With r²SCAN+U, we obtain for CsFeF4 in P-62m an energy of formation of -2.84 eV/atom.